Calculated properties

amorphous SiO2, interstitial Ag, mean over sites, Fermi level at the valence band's top, against fcc Ag by r²SCAN (remark: the same calculation in HSE06 failed its lab check; a learned potential made the glass; only 2 of 6 sites gave a value; a lower structure may be missing) → formation energy of the +2 charge state -0.47 eV
a-O₀.₆Ga₀.₄, Pt replacing Ga, site-averaged, E_F at VBM, μ from fcc Pt and α-Ga by r²SCAN (remark: the same calculation in HSE06 failed its lab check; a learned potential made the glass) → formation energy of the +1 charge state 3.59 eV, formation energy of the 0 charge state 5.02 eV, formation energy of the -1 charge state 6.83 eV, formation energy of the -2 charge state 10.12 eV, formation energy of the -3 charge state 13.05 eV
a-O₀.₆₆₆₇Hf₀.₁₆₆₇Si₀.₁₆₆₇, O self-interstitial, mean across sites, Fermi energy at the valence band edge, with molecular O₂ as the reference state by r²SCAN (remark: the same calculation in HSE06 failed its lab check; a learned potential made the glass) → formation energy of the +1 charge state 0.44 eV, formation energy of the 0 charge state 0.70 eV, formation energy of the -1 charge state 1.98 eV, formation energy of the -2 charge state 3.26 eV
a-O₀.₆₆₆₇Hf₀.₃₃₃₃, interstitial Na atom, site average, Fermi energy at the valence-band edge, relative to body-centred cubic sodium by r²SCAN (remark: the same calculation in HSE06 failed its lab check; a learned potential made the glass) → formation energy of the +1 charge state -3.07 eV, formation energy of the 0 charge state 0.88 eV
a-Si₀.₄N₀.₄O₀.₂, interstitial Na atom, site average, Fermi energy at the valence-band edge, relative to body-centred cubic sodium by r²SCAN (remark: the same calculation in HSE06 failed its lab check in oxides; a learned potential made the glass) → formation energy of the +1 charge state -2.64 eV, formation energy of the 0 charge state 0.18 eV
a-O₀.₆₃₆₄La₀.₁₈₁₈Hf₀.₁₈₁₈, F replacing O, site average at E_F = E_v, μ values from the F₂ and O₂ molecules by r²SCAN (remark: the same calculation in HSE06 failed its lab check; a learned potential made the glass) → formation energy of the +1 charge state -3.25 eV, formation energy of the 0 charge state 0.53 eV, formation energy of the -1 charge state 4.39 eV
amorphous Nb2O5, Si on Nb's site, mean over sites, Fermi level at the valence band's top, against Si and bcc Nb by r²SCAN (remark: the same calculation in HSE06 failed its lab check; a learned potential made the glass) → formation energy of the 0 charge state 2.58 eV, formation energy of the -1 charge state 3.08 eV, formation energy of the -2 charge state 6.29 eV, formation energy of the -3 charge state 9.62 eV
amorphous Al3O3N, Cl on N's site, mean over sites, Fermi level at the valence band's top, against Cl2 molecules and N2 molecules by HSE (remark: this method failed its lab check in oxides; a learned potential made the glass) → formation energy of the +2 charge state -3.58 eV
a-O₀.₆In₀.₄, Ag replacing In, averaged over sites, Fermi level at the valence band maximum, referenced to fcc Ag and tetragonal In by r²SCAN (remark: the same calculation in HSE06 failed its lab check; a learned potential made the glass) → formation energy of the +1 charge state 4.62 eV, formation energy of the 0 charge state 4.79 eV, formation energy of the -1 charge state 5.75 eV, formation energy of the -2 charge state 7.40 eV
amorphous HfAl2O5, La on Hf's site, mean over sites, Fermi level at the valence band's top, against double hcp La and hcp Hf by r²SCAN (remark: the same calculation in HSE06 failed its lab check; a learned potential made the glass) → formation energy of the 0 charge state 2.98 eV, formation energy of the -1 charge state 3.43 eV
a-O₀.₆Zn₀.₂Sn₀.₂, interstitial Cl atom, mean across sites, Fermi energy at the valence band edge, with molecular Cl₂ as the reference state by r²SCAN (remark: the same calculation in HSE06 failed its lab check; a learned potential made the glass) → formation energy of the +1 charge state 0.56 eV, formation energy of the 0 charge state 1.54 eV, formation energy of the -1 charge state 1.98 eV
amorphous Al2O3, Sb on Al's site, mean over sites, Fermi level at the valence band's top, against rhombohedral Sb and fcc Al by r²SCAN (remark: the same calculation in HSE06 failed its lab check; a learned potential made the glass) → formation energy of the +2 charge state 3.35 eV, formation energy of the +1 charge state 4.92 eV, formation energy of the 0 charge state 5.83 eV, formation energy of the -1 charge state 9.88 eV
a-O₀.₆₆₆₇Zr₀.₃₃₃₃, Pb replacing Zr, site-averaged, E_F at VBM, referenced to fcc Pb and ω-Zr by r²SCAN (remark: the same calculation in HSE06 failed its lab check; a learned potential made the glass) → formation energy of the +1 charge state 8.37 eV, formation energy of the 0 charge state 8.67 eV, formation energy of the -1 charge state 10.90 eV, formation energy of the -2 charge state 12.61 eV
a-O₀.₆₆₆₇Sn₀.₃₃₃₃, interstitial Mg atom, site-averaged, E_F at VBM, referenced to hcp Mg by r²SCAN (remark: the same calculation in HSE06 failed its lab check; a learned potential made the glass; only 3 of 6 sites gave a value) → formation energy of the 0 charge state -3.23 eV
a-O₀.₆₆₆₇Ti₀.₃₃₃₃, interstitial K atom, site average, Fermi energy at the valence-band edge, relative to body-centred cubic potassium by r²SCAN (remark: the same calculation in HSE06 failed its lab check; a learned potential made the glass) → formation energy of the +1 charge state -3.59 eV, formation energy of the 0 charge state -0.72 eV
a-O₀.₅₇₁₄Al₀.₂₈₅₇Mg₀.₁₄₂₉, F replacing O, site average at E_F = E_v, μ values from the F₂ and O₂ molecules by HSE (remark: this method failed its lab check; a learned potential made the glass) → formation energy of the +1 charge state -3.19 eV, formation energy of the 0 charge state 1.97 eV
a-N-Si (42.9 at.% Si, balance N), Ge replacing Si, site average at E_F = E_v, reservoirs: elemental Ge and elemental Si by r²SCAN (remark: the same calculation in HSE06 failed its lab check in oxides; a learned potential made the glass) → formation energy of the +1 charge state 2.83 eV, formation energy of the 0 charge state 2.65 eV, formation energy of the -1 charge state 5.06 eV, formation energy of the -2 charge state 7.26 eV
a-O₀.₆₃₆₄La₀.₁₈₁₈Si₀.₁₈₁₈, H replacing O, site average at E_F = E_v, μ values from the H₂ and O₂ molecules by r²SCAN (remark: the same calculation in HSE06 failed its lab check; a learned potential made the glass) → formation energy of the +1 charge state 2.09 eV, formation energy of the 0 charge state 6.28 eV, formation energy of the -1 charge state 9.55 eV
a-O₀.₆₆₆₇Ge₀.₃₃₃₃, Ta replacing Ge, averaged over sites, E_F = E_VBM, chemical potentials from bcc Ta and elemental Ge by r²SCAN (remark: the same calculation in HSE06 failed its lab check; a learned potential made the glass) → formation energy of the +1 charge state -6.03 eV, formation energy of the 0 charge state -2.29 eV, formation energy of the -1 charge state 0.77 eV
a-O₀.₅₇₁₄In₀.₁₄₂₉Ga₀.₁₄₂₉Zn₀.₁₄₂₉, missing O atom, mean across sites, Fermi energy at the valence band edge, with molecular O₂ as the reference state by HSE (remark: this method failed its lab check; a learned potential made the glass; only 2 of 12 sites gave a value; the carrier often lies away from the defect) → formation energy of the -2 charge state 10.47 eV
a-O₀.₆₆₆₇Te₀.₃₃₃₃, O self-interstitial, mean across sites, Fermi energy at the valence band edge, with molecular O₂ as the reference state by HSE (remark: this method failed its lab check; a learned potential made the glass) → formation energy of the 0 charge state 0.22 eV, formation energy of the -1 charge state 2.38 eV, formation energy of the -2 charge state 3.39 eV
amorphous LaAlO3, Ti on La's site, mean over sites, Fermi level at the valence band's top, against ω-Ti and double hcp La by r²SCAN (remark: the same calculation in HSE06 failed its lab check; a learned potential made the glass) → formation energy of the +1 charge state -0.86 eV, formation energy of the 0 charge state 2.19 eV, formation energy of the -1 charge state 6.10 eV
a-O₀.₆Sc₀.₄, Yb replacing Sc, site-averaged, E_F at VBM, μ from fcc Yb and hcp Sc by r²SCAN (remark: the same calculation in HSE06 failed its lab check; a learned potential made the glass) → formation energy of the +1 charge state 1.07 eV, formation energy of the 0 charge state 1.20 eV, formation energy of the -1 charge state 4.28 eV
a-O₀.₆₃₆₄Zr₀.₁₈₁₈Al₀.₁₈₁₈, interstitial F atom, mean across sites, Fermi energy at the valence band edge, with molecular F₂ as the reference state by HSE (remark: this method failed its lab check; a learned potential made the glass) → formation energy of the 0 charge state -0.79 eV, formation energy of the -1 charge state 0.22 eV